Simulation summary

With r2SCAN with half a core hole, we obtain for the mean spectrum of 56 random O atoms in amorphous In-Ga-Zn oxide (In:Ga:Zn = 2:1:2) (defect-free, 1 eV broadening, energy scale calibrated to ZnO's measured peak) (remark: such values missed their lab check; a learned potential made the glass) an oxygen K-edge XAS onset (0.25 Mb cross-section threshold) of 531.68 eV, a normalized first moment of the O K-edge XAS spectrum over 528–548 eV of 538.73 eV and a photon energy hν of the single maximum in the O K-edge photoabsorption cross-section of 534.8 eV.
Calculations on an O atom (neighbours Ga at 1.82 Å (which has 4 O), Ga at 1.83 Å (4 O), Zn at 2.00 Å (4 O)) in amorphous InGaZnO4 generated with a cooling rate of 3 K/ps (quenched sample no. 7, free of defects, convolved with a 1 eV broadening function, energies calibrated on the observed peak of ZnO) with r2SCAN with a full core hole (remark: such values missed their lab check; a learned potential made the glass) yield an oxygen K-edge XAS onset (0.25 Mb cross-section threshold) of 532.55 eV, a normalized first moment of the O K-edge XAS spectrum over 528–548 eV of 538.92 eV, an O K-edge NEXAFS peak position (1st of 2) of 535.6 eV and an O K-edge XAS peak position (peak 2 of 2) of 537.9 eV.
With LAK with a full core hole on r2SCAN geometries, we obtain for an O atom (neighbours In at 2.12 Å (which has 6 O), In at 2.18 Å (6 O), In at 2.20 Å (6 O), In at 2.30 Å (6 O)) in amorphous indium gallium zinc oxide with an atomic ratio of In:Ga:Zn = 10:1:1 (quenched sample no. 7, free of defects, convolved with a 1 eV broadening function, energies calibrated on the observed peak of ZnO) (remark: such values missed their lab check; a learned potential made the glass) an oxygen K-edge XAS onset (0.25 Mb cross-section threshold) of 531.73 eV, a normalized first moment of the O K-edge XAS spectrum over 528–548 eV of 538.23 eV, an O K-edge NEXAFS peak position (1st of 3) of 533.4 eV, an O K-edge XAS peak position (peak 2 of 3) of 538.7 eV and an energy of the 3rd of 3 peaks in the O K-edge XAS spectrum of 544.5 eV.
Calculations on the mean spectrum of 8 random O atoms in amorphous indium gallium zinc oxide with an atomic ratio of In:Ga:Zn = 4:2:3 (quenched sample no. 5, free of defects, convolved with a 1 eV broadening function, energies calibrated on the observed peak of ZnO) with r2SCAN with a full core hole (remark: such values missed their lab check; a learned potential made the glass) yield an oxygen K-edge XAS onset (0.25 Mb cross-section threshold) of 532.01 eV, a normalized first moment of the O K-edge XAS spectrum over 528–548 eV of 538.49 eV, an O K-edge NEXAFS peak position (1st of 3) of 534.3 eV, an O K-edge XAS peak position (peak 2 of 3) of 536.1 eV and an energy of the 3rd of 3 peaks in the O K-edge XAS spectrum of 538.7 eV.
Calculations on an O atom (neighbours Ga at 1.88 Å (which has 4 O), Ga at 1.95 Å (4 O), In at 2.19 Å (6 O), In at 2.58 Å (6 O)) in amorphous indium gallium zinc oxide with an atomic ratio of In:Ga:Zn = 1:4:1 (quenched sample no. 7, free of defects, convolved with a 1 eV broadening function, energies calibrated on the observed peak of ZnO) with r2SCAN with half a core hole (remark: such values missed their lab check; a learned potential made the glass) yield an oxygen K-edge XAS onset (0.25 Mb cross-section threshold) of 532.83 eV, a normalized first moment of the O K-edge XAS spectrum over 528–548 eV of 538.59 eV, an O K-edge NEXAFS peak position (1st of 2) of 535.0 eV and an O K-edge XAS peak position (peak 2 of 2) of 537.3 eV.
Calculations on an O atom (neighbours Ga at 1.90 Å (which has 5 O), Ga at 2.00 Å (5 O), In at 2.08 Å (6 O), In at 2.20 Å (6 O)) in amorphous oxide of In and Ga in the atomic ratio 1:1 (quenched sample no. 6, free of defects, convolved with a 1 eV broadening function, energies calibrated on the observed peak of ZnO) with r2SCAN with half a core hole (remark: such values missed their lab check; a learned potential made the glass) yield an oxygen K-edge XAS onset (0.25 Mb cross-section threshold) of 532.58 eV, a normalized first moment of the O K-edge XAS spectrum over 528–548 eV of 539.28 eV, an O K-edge NEXAFS peak position (1st of 2) of 534.9 eV and an O K-edge XAS peak position (peak 2 of 2) of 541.5 eV.
With LAK with a full core hole on r2SCAN geometries, we obtain for an O atom (neighbours In at 2.06 Å (which has 6 O), In at 2.07 Å (5 O), In at 2.14 Å (5 O)) in amorphous indium gallium zinc oxide with an atomic ratio of In:Ga:Zn = 3:1:1 (quenched sample no. 6, free of defects, convolved with a 1 eV broadening function, energies calibrated on the observed peak of ZnO) (remark: such values missed their lab check; a learned potential made the glass) an oxygen K-edge XAS onset (0.25 Mb cross-section threshold) of 531.20 eV, a normalized first moment of the O K-edge XAS spectrum over 528–548 eV of 538.57 eV, an O K-edge NEXAFS peak position (1st of 3) of 532.7 eV, an O K-edge XAS peak position (peak 2 of 3) of 537.9 eV and an energy of the 3rd of 3 peaks in the O K-edge XAS spectrum of 541.7 eV.
Calculations on an O atom (neighbours Zn at 1.88 Å (which has 4 O), In at 2.09 Å (5 O), In at 2.13 Å (6 O); 3.49 Å from the defect) at an O vacancy (charge +2; the missing O was bonded to 3 In; nearest metals In at 2.1 Å, In at 2.5 Å, In at 2.8 Å, Zn at 3.0 Å and Zn at 3.3 Å) in amorphous oxide of In and Zn in the atomic ratio 2:1 (broadening width 1 eV, energies corrected to reproduce the experimental peak in ZnO) with LAK with a full core hole on r2SCAN geometries (remark: such values missed their lab check; a learned potential made the glass; includes a lasting rearrangement of the glass) yield an oxygen K-edge XAS onset (0.25 Mb cross-section threshold) of 531.19 eV, a normalized first moment of the O K-edge XAS spectrum over 528–548 eV of 538.26 eV, an O K-edge NEXAFS peak position (1st of 4) of 533.2 eV, an O K-edge XAS peak position (peak 2 of 4) of 536.4 eV, an energy of the 3rd of 4 peaks in the O K-edge XAS spectrum of 540.9 eV and a X-ray absorption peak energy Ep (O K edge, 4th of 4 peaks) of 545.5 eV.
Calculations on an O atom (neighbours Zn at 1.91 Å (which has 4 O), Zn at 1.94 Å (5 O), In at 2.07 Å (5 O), In at 2.34 Å (6 O)) in amorphous oxide of In and Zn in the atomic ratio 5:1 (quenched sample no. 5, free of defects, convolved with a 1 eV broadening function, energies calibrated on the observed peak of ZnO) with r2SCAN with a full core hole (remark: such values missed their lab check; a learned potential made the glass) yield an oxygen K-edge XAS onset (0.25 Mb cross-section threshold) of 531.84 eV, a normalized first moment of the O K-edge XAS spectrum over 528–548 eV of 538.68 eV, an O K-edge NEXAFS peak position (1st of 2) of 534.6 eV and an O K-edge XAS peak position (peak 2 of 2) of 545.9 eV.
With LAK with a full core hole on r2SCAN geometries, we obtain for the mean spectrum of 8 random O atoms in amorphous In-Ga-Zn oxide (In:Ga:Zn = 2:1:3) (defect-free, quenched sample 5, 1 eV broadening, energy scale calibrated to ZnO's measured peak) (remark: such values missed their lab check; a learned potential made the glass) an oxygen K-edge XAS onset (0.25 Mb cross-section threshold) of 532.04 eV, a normalized first moment of the O K-edge XAS spectrum over 528–548 eV of 538.50 eV and a photon energy hν of the single maximum in the O K-edge photoabsorption cross-section of 534.3 eV.
With r2SCAN with a full core hole, we obtain for an O atom (neighbours Zn at 1.92 Å (which has 4 O), Ga at 1.94 Å (5 O), Zn at 1.96 Å (4 O), Zn at 2.09 Å (4 O)) in amorphous indium gallium zinc oxide with an atomic ratio of In:Ga:Zn = 1:3:6 (quenched sample no. 7, free of defects, convolved with a 1 eV broadening function, energies calibrated on the observed peak of ZnO) (remark: such values missed their lab check; a learned potential made the glass) an oxygen K-edge XAS onset (0.25 Mb cross-section threshold) of 532.14 eV, a normalized first moment of the O K-edge XAS spectrum over 528–548 eV of 539.15 eV, an O K-edge NEXAFS peak position (1st of 4) of 535.1 eV, an O K-edge XAS peak position (peak 2 of 4) of 537.3 eV, an energy of the 3rd of 4 peaks in the O K-edge XAS spectrum of 539.8 eV and a X-ray absorption peak energy Ep (O K edge, 4th of 4 peaks) of 543.8 eV.
Calculations on an O atom (neighbours Zn at 1.95 Å (which has 4 O), Zn at 1.98 Å (4 O), In at 2.13 Å (5 O), Zn at 2.21 Å (4 O); 2.35 Å from the defect) at an O vacancy (charge +2; the missing O was bonded to 2 In and 2 Zn; nearest metals In at 2.2 Å, Zn at 2.5 Å, Zn at 2.5 Å, Zn at 2.9 Å and Zn at 3.2 Å) in amorphous In-Ga-Zn oxide (In:Ga:Zn = 5:1:6) (1 eV broadening, energy scale calibrated to ZnO's measured peak) with LAK with a full core hole on r2SCAN geometries (remark: such values missed their lab check; a learned potential made the glass; includes a lasting rearrangement of the glass) yield an oxygen K-edge XAS onset (0.25 Mb cross-section threshold) of 531.73 eV, a normalized first moment of the O K-edge XAS spectrum over 528–548 eV of 538.06 eV, an O K-edge NEXAFS peak position (1st of 2) of 534.3 eV and an O K-edge XAS peak position (peak 2 of 2) of 547.1 eV.
Calculations on the mean spectrum of 8 random O atoms in amorphous oxide of In and Zn in the atomic ratio 1:3 (quenched sample no. 5, free of defects, convolved with a 1 eV broadening function, energies calibrated on the observed peak of ZnO) with r2SCAN with half a core hole (remark: such values missed their lab check; a learned potential made the glass) yield an oxygen K-edge XAS onset (0.25 Mb cross-section threshold) of 531.73 eV, a normalized first moment of the O K-edge XAS spectrum over 528–548 eV of 538.74 eV and a photon energy hν of the single maximum in the O K-edge photoabsorption cross-section of 536.4 eV.
Calculations on an O atom (neighbours Ga at 1.86 Å (which has 4 O), Zn at 1.91 Å (4 O), In at 2.11 Å (5 O)) in amorphous indium gallium zinc oxide with an atomic ratio of In:Ga:Zn = 2:3:1 (quenched sample no. 7, free of defects, convolved with a 1 eV broadening function, energies calibrated on the observed peak of ZnO) with LAK with a full core hole on r2SCAN geometries (remark: such values missed their lab check; a learned potential made the glass) yield an oxygen K-edge XAS onset (0.25 Mb cross-section threshold) of 532.17 eV, a normalized first moment of the O K-edge XAS spectrum over 528–548 eV of 538.64 eV, an O K-edge NEXAFS peak position (1st of 3) of 534.4 eV, an O K-edge XAS peak position (peak 2 of 3) of 536.9 eV and an energy of the 3rd of 3 peaks in the O K-edge XAS spectrum of 546.6 eV.
Calculations on an O atom (of a hydroxyl; neighbours Ga at 1.97 Å (which has 5 O), In at 2.22 Å (6 O), In at 2.47 Å (6 O); H at 0.975 Å; 0.97 Å from the defect) at interstitial H (charge +1; as a hydroxyl; nearest metals Ga at 2.4 Å, In at 2.6 Å, Ga at 2.7 Å, Ga at 2.7 Å and In at 3.2 Å) in amorphous indium gallium zinc oxide with an atomic ratio of In:Ga:Zn = 3:2:1 (broadening width 1 eV, energies corrected to reproduce the experimental peak in ZnO) with LAK with a full core hole on r2SCAN geometries (remark: such values missed their lab check; a learned potential made the glass) yield an oxygen K-edge XAS onset (0.25 Mb cross-section threshold) of 533.68 eV, a normalized first moment of the O K-edge XAS spectrum over 528–548 eV of 539.47 eV, an O K-edge NEXAFS peak position (1st of 2) of 537.0 eV and an O K-edge XAS peak position (peak 2 of 2) of 540.2 eV.
Calculations on an O atom (neighbours Zn at 1.97 Å (which has 4 O), Zn at 2.07 Å (5 O), In at 2.13 Å (6 O), In at 2.29 Å (6 O)) in amorphous indium gallium zinc oxide with an atomic ratio of In:Ga:Zn = 1:1:2 (quenched sample no. 8, free of defects, convolved with a 1 eV broadening function, energies calibrated on the observed peak of ZnO) with r2SCAN with a full core hole (remark: such values missed their lab check; a learned potential made the glass) yield an oxygen K-edge XAS onset (0.25 Mb cross-section threshold) of 531.78 eV, a normalized first moment of the O K-edge XAS spectrum over 528–548 eV of 538.28 eV, an O K-edge NEXAFS peak position (1st of 3) of 533.4 eV, an O K-edge XAS peak position (peak 2 of 3) of 537.4 eV and an energy of the 3rd of 3 peaks in the O K-edge XAS spectrum of 546.3 eV.
Calculations on an O atom (neighbours Ga at 1.87 Å (which has 4 O), Zn at 1.97 Å (4 O), Zn at 2.07 Å (5 O), In at 2.36 Å (6 O)) in amorphous indium gallium zinc oxide with an atomic ratio of In:Ga:Zn = 2:2:1 (quenched sample no. 7, free of defects, convolved with a 1 eV broadening function, energies calibrated on the observed peak of ZnO) with r2SCAN with a full core hole (remark: such values missed their lab check; a learned potential made the glass) yield an oxygen K-edge XAS onset (0.25 Mb cross-section threshold) of 532.57 eV, a normalized first moment of the O K-edge XAS spectrum over 528–548 eV of 538.24 eV and a photon energy hν of the single maximum in the O K-edge photoabsorption cross-section of 536.9 eV.
Calculations on a hydroxyl's O at interstitial H (charge +1) in In2O3 in the amorphous state with r2SCAN with a full core hole (remark: such values missed their lab check; a learned potential made the glass; some sites aren't minima in HSE06; some sites include a lasting rearrangement of the glass) yield a ⟨E_onset⟩ of the O K edge (mean of 29 sites, σ_abs = 0.25 Mb, broadening 1 eV, aligned to exp. ZnO peak) of 533.21 eV, a minimum O K-edge absorption onset over 29 sites (cross-section threshold 0.25 Mb, 1 eV broadening, calibrated to the measured ZnO peak) of 532.54 eV, a maximum O K-edge absorption onset over 29 sites (cross-section threshold 0.25 Mb, 1 eV broadening, calibrated to the measured ZnO peak) of 534.00 eV, a variability (1 SD) of the O K-edge absorption threshold across 29 sites of 0.34 eV, an onset energy E_onset of the O K absorption edge at 0.25 Mb (average of the 6 sites with a first coordination shell of 2 In, 1 eV broadening, calibrated against the measured ZnO peak) of 532.82 eV and an onset energy E_onset of the O K absorption edge at 0.25 Mb (average of the 22 sites with a first coordination shell of 3 In, 1 eV broadening, calibrated against the measured ZnO peak) of 533.30 eV.
With LAK with a full core hole on r2SCAN geometries, we obtain for an O atom (neighbours Ga at 1.82 Å (which has 4 O), Ga at 1.87 Å (5 O), Ga at 1.92 Å (4 O)) in amorphous oxide of Ga and Zn in the atomic ratio 2:1 (quenched sample no. 3, free of defects, convolved with a 1 eV broadening function, energies calibrated on the observed peak of ZnO) (remark: such values missed their lab check; a learned potential made the glass) an oxygen K-edge XAS onset (0.25 Mb cross-section threshold) of 532.98 eV, a normalized first moment of the O K-edge XAS spectrum over 528–548 eV of 539.04 eV, an O K-edge NEXAFS peak position (1st of 2) of 534.6 eV and an O K-edge XAS peak position (peak 2 of 2) of 538.1 eV.
With r2SCAN with a full core hole, we obtain for the O atom (of those within 4 Å) whose 1s level changes most at an O vacancy (charge +2) in amorphous In-Ga-Zn oxide (In:Ga:Zn = 1:3:2) (remark: such values missed their lab check; a learned potential made the glass; some sites include a lasting rearrangement of the glass) a ⟨E_onset⟩ of the O K edge (mean of 33 sites, σ_abs = 0.25 Mb, broadening 1 eV, aligned to exp. ZnO peak) of 532.16 eV, a minimum O K-edge absorption onset over 33 sites (cross-section threshold 0.25 Mb, 1 eV broadening, calibrated to the measured ZnO peak) of 531.20 eV, a maximum O K-edge absorption onset over 33 sites (cross-section threshold 0.25 Mb, 1 eV broadening, calibrated to the measured ZnO peak) of 533.18 eV and a variability (1 SD) of the O K-edge absorption threshold across 33 sites of 0.50 eV.
With r2SCAN with a full core hole, we obtain for an O atom (neighbours Ga at 1.92 Å (which has 4 O), Ga at 1.92 Å (4 O), Zn at 2.04 Å (5 O), Zn at 2.08 Å (4 O)) in amorphous Ga-Zn oxide (Ga:Zn = 1:1) (defect-free, quenched sample 3, 1 eV broadening, energy scale calibrated to ZnO's measured peak) (remark: such values missed their lab check; a learned potential made the glass) an oxygen K-edge XAS onset (0.25 Mb cross-section threshold) of 533.22 eV, a normalized first moment of the O K-edge XAS spectrum over 528–548 eV of 538.58 eV, an O K-edge NEXAFS peak position (1st of 2) of 534.9 eV and an O K-edge XAS peak position (peak 2 of 2) of 537.7 eV.
Calculations on an O atom (of a hydroxyl; neighbours In at 2.13 Å (which has 6 O), Ga at 2.20 Å (5 O), In at 2.25 Å (6 O); H at 0.974 Å; 0.97 Å from the defect) at interstitial H (charge +1; as a hydroxyl; nearest metals Ga at 2.2 Å, In at 2.6 Å, In at 2.6 Å, In at 2.7 Å and In at 2.7 Å) in amorphous oxide of In and Ga in the atomic ratio 3:1 (broadening width 1 eV, energies corrected to reproduce the experimental peak in ZnO) with r2SCAN with half a core hole (remark: such values missed their lab check; a learned potential made the glass) yield an oxygen K-edge XAS onset (0.25 Mb cross-section threshold) of 533.42 eV, a normalized first moment of the O K-edge XAS spectrum over 528–548 eV of 540.37 eV, an O K-edge NEXAFS peak position (1st of 5) of 535.5 eV, an O K-edge XAS peak position (peak 2 of 5) of 537.9 eV, an energy of the 3rd of 5 peaks in the O K-edge XAS spectrum of 539.8 eV and a X-ray absorption peak energy Ep (O K edge, 4th of 5 peaks) of 541.9 eV.
With r2SCAN with a full core hole, we obtain for an O atom (neighbours Zn at 1.91 Å (which has 4 O), Zn at 1.93 Å (4 O), Zn at 1.95 Å (4 O)) in amorphous Ga-Zn oxide (Ga:Zn = 1:5) (defect-free, quenched sample 7, 1 eV broadening, energy scale calibrated to ZnO's measured peak) (remark: such values missed their lab check; a learned potential made the glass) an oxygen K-edge XAS onset (0.25 Mb cross-section threshold) of 531.49 eV, a normalized first moment of the O K-edge XAS spectrum over 528–548 eV of 538.30 eV, an O K-edge NEXAFS peak position (1st of 5) of 532.8 eV, an O K-edge XAS peak position (peak 2 of 5) of 534.5 eV, an energy of the 3rd of 5 peaks in the O K-edge XAS spectrum of 536.7 eV and a X-ray absorption peak energy Ep (O K edge, 4th of 5 peaks) of 539.2 eV.
Calculations on an O atom (neighbours Ga at 1.82 Å (which has 4 O), In at 2.25 Å (6 O), In at 2.31 Å (6 O), In at 2.39 Å (6 O); 2.19 Å from the defect) at an O vacancy (charge +2; the missing O was bonded to 2 In and 1 Ga; nearest metals In at 2.0 Å, In at 2.3 Å, Ga at 2.5 Å, In at 3.1 Å and In at 3.4 Å) in amorphous indium gallium zinc oxide with an atomic ratio of In:Ga:Zn = 2:1:1 (broadening width 1 eV, energies corrected to reproduce the experimental peak in ZnO) with r2SCAN with half a core hole (remark: such values missed their lab check; a learned potential made the glass; includes a lasting rearrangement of the glass) yield an oxygen K-edge XAS onset (0.25 Mb cross-section threshold) of 531.81 eV, a normalized first moment of the O K-edge XAS spectrum over 528–548 eV of 538.30 eV, an O K-edge NEXAFS peak position (1st of 2) of 533.7 eV and an O K-edge XAS peak position (peak 2 of 2) of 538.5 eV.